With DFT (r2SCAN), we obtain for F1 O3 Ta1 Zn1 (P-1) a distance to the next valence band of 0.10 eV.

Calculations on Ba3AlF9 (Pnma) with DFT (r2SCAN) yield a field gradient Vzz (Al) of 0.059 ×10²¹ V/m², a field gradient's asymmetry (Al) of 0.10, a quadrupole coupling size (Al) of 0.210 MHz and a highest NQR line (Al) of 0.063 MHz.

With DFT (r2SCAN), we obtain for Ge4 Ir2 Th3 (C2/m) a nearest neighbours (Ir–Ge) of 2.45 Å, a nearest neighbours (Th–Ir) of 2.97 Å and a nearest neighbours (Th–Ge) of 3.04 Å.

Calculations on Al4 Ga1 Pt3 Y2 (P-4m2) with DFT (r2SCAN) yield an electrons per atom (filled shells, Y 4d) of 2.0, a band centre from the Fermi level (filled shells, Y 4d) of -2.44 eV, an electrons per atom (filled shells, Pt 5d) of 9.0, a band centre from the Fermi level (filled shells, Pt 5d) of -3.93 eV, an electrons per atom (filled shells, Ga 4s) of 1.0 and a band centre from the Fermi level (filled shells, Ga 4s) of -7.25 eV.

With DFT (r2SCAN), we obtain for YRhP (P213) an electrons per atom (filled shells, Y 4d) of 2.1, a band centre from the Fermi level (filled shells, Y 4d) of -2.56 eV, an electrons per atom (filled shells, Rh 4d) of 8.4, a band centre from the Fermi level (filled shells, Rh 4d) of -2.99 eV, an electrons per atom (filled shells, P 3p) of 3.6 and a band centre from the Fermi level (filled shells, P 3p) of -4.36 eV.

With DFT (r2SCAN), we obtain for Cr2 Te3 (P-31c) an electrons per atom (filled shells, Cr 3d) of 4.9, a band centre from the Fermi level (filled shells, Cr 3d) of -2.23 eV, an electrons per atom (filled shells, Te 5s) of 1.8, a band centre from the Fermi level (filled shells, Te 5s) of -11.28 eV, an electrons per atom (filled shells, Te 5p) of 4.4 and a band centre from the Fermi level (filled shells, Te 5p) of -2.90 eV.

Calculations on Ag3 Al1 Ca2 Sn4 (P-4m2) with DFT (r2SCAN) yield a plasma frequency of 4.60 eV, a rms Fermi velocity of 9.55 ×10⁵ m/s, a resistivity times mean free path of 23.3 ×10⁻¹⁶ Ω m², a lowest plasma frequency of 1.34 eV, a highest plasma frequency of 5.56 eV and a resistivity times mean free path along best axis of 16.1 ×10⁻¹⁶ Ω m².

With DFT (r2SCAN), we obtain for Hf1 Ti2 (Cmcm) a wavelength (dip in reflectance) of 720 nm and a reflectance (dip in reflectance) of 57 %.